Computed values

elementary step CH₃C(C)C(CH₂)CH₃* + * → CH₃C(C)C(CH)CH₃* + H* on Ru(0001) / optB88-vdW//rev-vdW-DF2 (remark: the same calculation in rev-vdW-DF2 missed its lab check) / activation barrier from the adsorbed reactant: 0.27 eV
the reaction SiHCl3* → SiCl3* + H* on Mo(111) / rev-vdW-DF2 (remark: this method missed its lab check; it probably has a faster way to split; the saddle is mainly another motion than the bond's breaking; further bonds break past the saddle) / activation barrier from the adsorbed reactant: 0.01 eV / energy of the transition state relative to the gas-phase reactant: -0.70 eV